First-principles data

At the r2SCAN+rVV10 level, the reaction C2H4(g) → C2H4* (addition to dangling bonds; one C atom bonds to the bare site) at a bare Si atom on otherwise H-covered 4H-SiC(112̄0) (with an H-terminated C neighbour, 1.07 nm² supercell) shows a C-Si bond length of the newly formed bond in the product of 1.93 Å.